Computed values

crystal	symmetry	case	theory	remark	result
elementary step SiH2OC(CH3)(CHC(CH3)(O))* → SiHOC(CH3)(CHC(CH3)(O))* + H* over the Cu(111) slab	-	-	RPBE//rev-vdW-DF2	not checked against measurements	reaction energy at infinite separation of the adsorbed species -0.02 eV
fluorinated monoclinic HfO2(-111), with 18.3 F per nm²	-	O atom (bonded to C, and to Hf of the surface) of intact adsorbed acetic acid, coverage 0.76 per nm²	r2SCAN on r2SCAN+rVV10 geometries	the surface is metastable, as it has a lower form; a bond of the surface opens	ground-state QTAIM charge of O -1.26 e; O Bader charge (core-hole state, incl. hole charge) -0.72 e; adsorbate Bader electron gain in the core-hole state (overstates charge transfer) 0.16
amorphous InGaZnO4 (cooled at 270 K/ps)	-	O atom (bonded to 2 In and 1 Zn; 3.51 Å from the defect) at interstitial H (charge -1; as a hydroxyl; nearest metals In at 2.7 Å, In at 2.8 Å, Ga at 3.2 Å, In at 3.5 Å and Zn at 3.5 Å)	r2SCAN meta-GGA	such values missed their lab check; a learned potential made the glass; it may ionize in a larger cell; metals trap two of the electrons, and in HSE06 such forms are almost never as stable as charge +1	¹⁷O quadrupole coupling constant (C_Q) 5.54 MHz; electric-field-gradient (EFG) asymmetry η 0.56
gas-phase reaction GeCl3(NHMe) → GeHCl3 + HN=CH2	-	-	CCSD(T)//PBE0-D3(BJ)	not checked against measurements	reaction enthalpy at 298 K 127.3 kJ/mol
gas-phase reaction CF4 → CF3 + F	-	-	a collision-limit estimate on ωB97M-V//PBE0-D3(BJ) with Lindemann falloff	not checked against measurements	log10 of an upper bound on the rate constant in s⁻¹ at 300 °C, in 100 Pa of N2 -33.5
water attack on cluster-modeled SiCN (Si(NH2)3-NHSi(CH3)3) with Si-N bond rupture in aqueous solution	-	3 further explicit waters, in pure water, associative path	LC-ωPBE-D3(BJ)/SMD//B3LYP-D4	this method missed its lab check	G_rel of the 3rd intermediate (adduct, T = 25 °C, zero at isolated reactants) 3.3 kJ/mol; G(TS4) − G(separated reactants) for Si-N cleavage at 25 °C 13.5 kJ/mol; Gibbs free energy of the product complex relative to the separated reactants at 25 °C -42.6 kJ/mol
hexagonal TaSi2	#180	Ag at the Ta position (Ag(Ta))	r2SCAN meta-GGA	not checked against measurements	solution energy of Ag relative to bulk Ag and bulk Ta 4.17 eV
gas-phase dissociation Mo(NtBu)2H → Mo(NtBu)H + NtBu	-	-	PBE0-D3(BJ)//ωB97X-D3(BJ)	not checked against measurements; the double hybrid and the other functionals disagree	bond dissociation energy at 0 K 4.63 eV
OH-terminated amorphous SiO2 (4.1 OH nm⁻²)	-	reaction MoF6 → MoF5* + F* at a full inhibitor layer of trimethoxy(propyl)silane (bound by Si(nPr)(OMe)3 + H* → SiC5H13O2* + CH4O; 2.8 per nm²), 1.45 nm² cell	rev-vdW-DF2//r2SCAN+rVV10	not checked against measurements; an inhibitor lifts off the surface, over an unknown barrier; an unconfirmed saddle; includes a rearrangement of the surface; one patch of a glass that a learned potential made; the slab has a lower form	E_TS relative to the separated reactants 1.45 eV; E_a from the adsorbed state 1.66 eV
gaseous Ru(PhEt)(C4H6)	-	C4H6: butadiene, PhEt: ethylbenzene	PBE0-D3(BJ)	-	dipole moment 2.20 D; E_HOMO -5.36 eV; computed ΔE_HOMO-LUMO 5.12 eV; zero-point vibrational energy (ZPVE) 649.6 kJ/mol; S°(298 K) 456 J/(mol K); harmonic vibrational frequency of the most intense IR band 3124 1/cm
single Na atom on freestanding 1H-MoS2 monolayer with one S vacancy in the top S layer	-	where it lands from above, in a periodic sheet of 80 atoms	r2SCAN+rVV10	-	energy of the highest occupied state referenced to the atom-side vacuum level -4.88 eV; E_LUMO − E_vac (atom side) -4.32 eV
polar orthorhombic Hf0.5Zr0.5O2 (space group Pca2₁)	-	clamped to the polar phase's (001) plane at 0% biaxial strain, in its own lowest orientation, one quasi-random Hf16Zr16O64 cell	r2SCAN+rVV10	-	cell volume normalized per cation site 33.49 Å3; σ_in-plane, mean (+ tensile, − compressive) 0.0 GPa
a-In2O3	-	H atom (of a hydroxyl; nearest O at 0.983 and 1.99 Å; its O has In at 2.10 Å (which has 4 O), In at 2.13 Å (5 O)) at interstitial H (charge +1; as a hydroxyl; nearest metals In at 2.7 Å, In at 2.8 Å, In at 3.1 Å, In at 3.2 Å and In at 3.2 Å)	HSE06 on r2SCAN geometries	such values missed their lab check, which had only other elements; a learned potential made the glass; includes a lasting rearrangement of the glass	²H quadrupole coupling constant C_Q 0.242 MHz; electric-field-gradient (EFG) asymmetry η 0.08
gaseous WF5(OEt)⁻	-	doublet, anion of: ethoxopentafluorotungsten	ωB97X-D3(BJ)	-	Hirshfeld partial charge on tungsten 0.68 e; Hirshfeld q_min(F) -0.30 e; highest Hirshfeld charge on any F atom -0.26 e; net Hirshfeld charge on the ethoxide ligand -0.21 e; Hirshfeld N_α − N_β for the W atom 0.79; lowest Hirshfeld spin population among the fluorine atoms 0.00
gaseous AlMe2(NiPr2)	-	name: (diisopropylamido)dimethylaluminium	PBE0-D3(BJ)//ωB97X-D3(BJ)	not checked against measurements	IE_ad 7.03 eV
Si(100)-(2×1) slab, one OH plus one H per dimer, every OH on the same row side	-	etch step (*Si)2(*SiH)Si(OH) + HF(g) + H2O(g) → (*Si)2SiF(OH) + *SiH2 + H2O(g) (HF breaking the Si-Si dimer bond, with H2O as the proton's relay), 1.18 nm² cell	RPBE//r2SCAN+rVV10	not checked against measurements	E_ads of both molecules together before reaction (negative if bound) -0.63 eV; net reaction energy including product desorption, relative to the separated reactants -0.83 eV